| Formula | Symmetry | Method | E_form [eV per atom] |
|---|---|---|---|
| Al2 Tl2 Y5 | #64 | r²SCAN | -0.44 |